Simulation summary

Compound & Space group & System & Theory & Remark & Result \\
\hline
FeSO$_{4}$ (ferrous sulfate) & #31 & (100) facet, film 11.9 angstroms in thickness & GGA-PBEsol & not the ground state; doubtful: the result may have an error that comes from the set-up or the analysis & largest spin moment on one atom 3.434 μB \\
MnFe3Co3Pt & P4mm & neutral Co-on-Fe antisite (next to 2 Co, 6 Fe, 2 Mn and 2 Pt), 32-atom cell & GGA-PBEsol & not the ground state & mean outward shift of the defect site's first shell of neighbours -0.017 Å; largest shift of a host atom 0.040 Å \\
In$_{2}$Pd & #70 & (010) facet, film 9.8 angstroms in thickness & WC & doubtful: it includes the strain energy of another functional's geometry & surface energy 0.9 J/m² \\
Hf$_{2}$S$_{2}$Se$_{4}$Zr & #12 & sheet, 2-layer-thick film & GLLB-SC & doubtful & mean electron mass 0.41 electron masses \\
As$_{4}$GePbTe$_{8}$ & #8 & - & PET-OMat-S (machine-learned potential) & doubtful: it includes the strain energy of another functional's geometry & energy of formation -0.1 eV per atom \\
Ni$_{12}$Si$_{7}$Zr$_{2}$ & #147 & Si-site Ge (6-fold site), 1 out of 14 & GGA-PBEsol & - & density of states within about 0.4 eV of the Fermi level 0.534 states/eV per atom \\
Co$_{3}$Fe$_{4}$Ni & #47 & neutral vacancy on the Co sublattice (14-fold site), 32-atom supercell, elemental reference states & N12 & doubtful: it includes the strain energy of another functional's geometry & defect formation energy 1.9 eV \\
BrClCsHgI & #11 & - & HSE & doubtful: the cell and its end members may not have kept one structure & energy of mixing from CsHgBrI2 and CsHgBrCl2 in the P21/m structure -0.069 meV/atom \\